DFT results

TASK gives F at an O vacancy near the interface of SiO₂ with the polar faces of 4H-SiC (a-SiO₂, 5.0 Å from interface 1 with the Si-terminated (0001) face of 4H-SiC) (remark: one site in one model; the same calculation in HSE06 missed its lab check) a +1/0 trap level above the valence band edge of 4H-SiC of 2.20 eV and a 0/-1 trap level above the valence band edge of 4H-SiC of 2.63 eV.